With HSE06 on r2SCAN geometries, we obtain for an In atom (bonded to 6 O; to 5 O without the defect; 3.30 Å from the defect) at interstitial H (charge -1; as H on metal; nearest metals In at 1.9 Å, In at 1.9 Å, In at 2.8 Å, In at 3.0 Å and In at 3.3 Å) in amorphous In-Ga oxide (In:Ga = 2:1) (remark: such values missed their lab check, which had only other elements; a learned potential made the glass; usually not the lowest form at this charge; includes a lasting rearrangement of the glass) a quadrupole coupling C_Q of ¹¹⁵In of -186 MHz. Calculations on an In atom (with a share of the trapped electrons; neighbours O at 2.12, 2.14, 2.16 and 2.27 Å; nearest metal In at 2.86 Å; 4.28 Å from the defect) at interstitial H (charge -1; as a hydroxyl; nearest metals Ga at 2.4 Å, Ga at 2.5 Å, In at 2.7 Å, Ga at 2.8 Å and In at 3.0 Å) in amorphous In-Ga oxide (In:Ga = 3:1) with HSE06 on r2SCAN geometries (remark: such values missed their lab check, which had only other elements; a learned potential made the glass; it may ionize in a larger cell; metals trap two of the electrons, and in HSE06 such forms are almost never as stable as charge +1; includes a lasting rearrangement of the glass) yield a quadrupole coupling C_Q of ¹¹⁵In of -64 MHz and a field-gradient asymmetry η of 0.72. Calculations on an In atom (with a share of the trapped electrons; neighbours O at 2.13, 2.15, 2.19 and 2.31 Å; nearest metal Zn at 2.72 Å; 4.12 Å from the defect) at interstitial H (charge -1; as a hydroxyl; nearest metals Zn at 2.5 Å, In at 2.6 Å, Zn at 2.6 Å, Zn at 2.9 Å and Zn at 3.0 Å) in amorphous multicomponent oxide with In, Ga and Zn cations in a mole ratio of 1:1:2 with r2SCAN (remark: such values missed their lab check, which had only other elements; a learned potential made the glass; it may ionize in a larger cell; metals trap two of the electrons, and in HSE06 such forms are almost never as stable as charge +1; includes a lasting rearrangement of the glass) yield a quadrupole coupling C_Q of ¹¹⁵In of -291 MHz and a field-gradient asymmetry η of 0.33. Calculations on an In atom (bonded to 6 O at 2.12 to 2.26 Å) in In$_2$O$_3$ with an amorphous structure (defect-free, melt-quenched sample 4) with r2SCAN (remark: such values missed their lab check, which had only other elements; a learned potential made the glass) yield a quadrupole coupling C_Q of ¹¹⁵In of 155 MHz and a field-gradient asymmetry η of 0.39. Calculations on an In atom (bonded to 6 O; 3.66 Å from the defect) at interstitial H (charge -1; as H on metal; nearest metals Zn at 1.6 Å, Zn at 1.7 Å, Ga at 2.5 Å, Ga at 2.8 Å and In at 3.5 Å) in InGaZnO$_4$ with an amorphous structure with LAK on r2SCAN geometries (remark: such values missed their lab check, which had only other elements; a learned potential made the glass; usually not the lowest form at this charge; includes a lasting rearrangement of the glass) yield a quadrupole coupling C_Q of ¹¹⁵In of 145 MHz. With HSE06 on r2SCAN geometries, we obtain for an In atom (bonded to 6 O; 2.67 Å from the defect) at an O vacancy (charge +2; the missing O was bonded to 1 In, 1 Ga and 2 Zn; nearest metals Zn at 1.7 Å, Zn at 2.1 Å, Ga at 2.3 Å, In at 2.7 Å and Zn at 3.1 Å) in amorphous multicomponent oxide with In, Ga and Zn cations in a mole ratio of 1:1:4 (remark: such values missed their lab check, which had only other elements; a learned potential made the glass) a quadrupole coupling C_Q of ¹¹⁵In of 256 MHz. With r2SCAN, we obtain for an In atom (bonded to 5 O; 3.50 Å from the defect) at interstitial H (charge -1; as a hydroxyl; nearest metals In at 2.6 Å, In at 2.7 Å, In at 3.0 Å, Zn at 3.0 Å and In at 3.2 Å) in amorphous In-Ga-Zn oxide (In:Ga:Zn = 4:2:3) (remark: such values missed their lab check, which had only other elements; a learned potential made the glass; metals trap two of the electrons, and in HSE06 such forms are almost never as stable as charge +1) a quadrupole coupling C_Q of ¹¹⁵In of 312 MHz and a field-gradient asymmetry η of 0.62. Calculations on an In atom (bonded to 6 O; 3.36 Å from the defect) at interstitial H (charge -1; as a hydroxyl; nearest metals Zn at 2.3 Å, Ga at 2.5 Å, In at 2.5 Å, Zn at 2.7 Å and Ga at 2.8 Å) in amorphous In-Ga-Zn oxide (In:Ga:Zn = 4:1:1) with LAK on r2SCAN geometries (remark: such values missed their lab check, which had only other elements; a learned potential made the glass; it may ionize in a larger cell; metals trap two of the electrons, and in HSE06 such forms are almost never as stable as charge +1) yield a quadrupole coupling C_Q of ¹¹⁵In of -171 MHz. With r2SCAN, we obtain for an In atom (bonded to 4 O; 3.68 Å from the defect) at interstitial H (charge -1; as H on metal; nearest metals In at 1.8 Å, In at 1.9 Å, Ga at 3.1 Å, Ga at 3.3 Å and In at 3.3 Å) in amorphous multicomponent oxide with In, Ga and Zn cations in a mole ratio of 10:1:1 (remark: such values missed their lab check, which had only other elements; a learned potential made the glass; usually not the lowest form at this charge; includes a lasting rearrangement of the glass) a quadrupole coupling C_Q of ¹¹⁵In of 161 MHz and a field-gradient asymmetry η of 0.61. Calculations on an In atom (bonded to 5 O at 2.03 to 2.47 Å) in amorphous multicomponent oxide with In, Ga and Zn cations in a mole ratio of 2:1:1 (defect-free, melt-quenched sample 1) with r2SCAN with semicore states (remark: such values missed their lab check, which had only other elements; a learned potential made the glass) yield a quadrupole coupling C_Q of ¹¹⁵In of -343 MHz. Calculations on an In atom (with a share of the trapped electrons; neighbours O at 2.15, 2.16, 2.22 and 2.31 Å; nearest metal In at 2.82 Å; 2.38 Å from the defect) at interstitial H (charge -1; as a hydroxyl; nearest metals Zn at 2.3 Å, In at 2.4 Å, In at 2.7 Å, In at 2.8 Å and In at 3.0 Å) in amorphous multicomponent oxide with In, Ga and Zn cations in a mole ratio of 3:1:2 with LAK on r2SCAN geometries (remark: such values missed their lab check, which had only other elements; a learned potential made the glass; metals trap two of the electrons, and in HSE06 such forms are almost never as stable as charge +1; includes a lasting rearrangement of the glass) yield a quadrupole coupling C_Q of ¹¹⁵In of 225 MHz and a field-gradient asymmetry η of 0.49. Calculations on an In atom (bonded to 5 O; 3.75 Å from the defect) at an O vacancy (charge +2; the missing O was bonded to 1 In and 3 Zn; nearest metals Zn at 2.2 Å, Zn at 2.6 Å, In at 2.7 Å, Zn at 2.7 Å and Zn at 3.3 Å) in amorphous multicomponent oxide with In, Ga and Zn cations in a mole ratio of 3:1:1 with HSE06 on r2SCAN geometries (remark: such values missed their lab check, which had only other elements; a learned potential made the glass) yield a quadrupole coupling C_Q of ¹¹⁵In of 203 MHz. With r2SCAN with semicore states, we obtain for an In atom (bonded to 6 O at 2.09 to 2.27 Å) in amorphous In-Ga mixed oxide with a molar In-to-Ga ratio of 1:1 (defect-free, melt-quenched sample 3) (remark: such values missed their lab check, which had only other elements; a learned potential made the glass) a quadrupole coupling C_Q of ¹¹⁵In of 207 MHz. With HSE06 on r2SCAN geometries, we obtain for an In atom (bonded to 6 O; 3.52 Å from the defect) at an O vacancy holding two H (charge 0; as two H on metals; the missing O was bonded to 3 In; nearest metals In at 2.0 Å, In at 2.1 Å, In at 2.3 Å, In at 2.8 Å and In at 3.3 Å) in amorphous In-Zn oxide (In:Zn = 5:1) (remark: such values missed their lab check, which had only other elements; a learned potential made the glass; the sign means little, as η is near 1) a quadrupole coupling C_Q of ¹¹⁵In of -208 MHz. With LAK on r2SCAN geometries, we obtain for an In atom (bonded to 6 O; 3.79 Å from the defect) at an O vacancy holding one H (charge +1; as H on metal; the missing O was bonded to 1 In and 2 Ga; nearest metals Ga at 1.8 Å, In at 2.2 Å, Ga at 2.9 Å, Ga at 3.4 Å and Ga at 3.6 Å) in amorphous multicomponent oxide with In, Ga and Zn cations in a mole ratio of 2:3:1 (remark: such values missed their lab check, which had only other elements; a learned potential made the glass; includes a lasting rearrangement of the glass) a quadrupole coupling C_Q of ¹¹⁵In of -220 MHz. With r2SCAN, we obtain for an In atom (bonded to 5 O at 2.11 to 2.29 Å) in amorphous multicomponent oxide with In, Ga and Zn cations in a mole ratio of 5:1:3 (defect-free, melt-quenched sample 4) (remark: such values missed their lab check, which had only other elements; a learned potential made the glass) a quadrupole coupling C_Q of ¹¹⁵In of -172 MHz and a field-gradient asymmetry η of 0.60. With r2SCAN, we obtain for an In atom (bonded to 5 O; 2.93 Å from the defect) at interstitial H (charge +1; as a hydroxyl; nearest metals Zn at 2.3 Å, In at 2.6 Å, In at 2.8 Å, In at 2.9 Å and Zn at 3.2 Å) in amorphous In-Zn mixed oxide with a molar In-to-Zn ratio of 1:2 (remark: such values missed their lab check, which had only other elements; a learned potential made the glass) a quadrupole coupling C_Q of ¹¹⁵In of -82 MHz and a field-gradient asymmetry η of 0.86.